Calculated properties

Compound	Case	Method	Remark	ΔBE(Cl 2p3/2) vs. Cl bonded to Mo in MoO2Cl2(g) [eV]	Final-state relaxation contribution to the Cl 2p3/2 chemical shift from chlorine bonded to molybdenum in the free MoO2Cl2 molecule [eV]
a-HfO2 with F coverage of 6.7 nm⁻²	Cl atom (bonded to Mo; one of 2 alike) of intact adsorbed MoO2Cl2, adsorption density 0.84 nm⁻²	r2SCAN ΔSCF on r2SCAN+rVV10 geometries	not checked against measurements; one small patch, and a learned potential made the glass; the surface is metastable, as it has a lower form; at best metastable, as a reacted form is lower; less sure, as electrons probably drifted into a level that the hole pulls down	-0.56	-1.39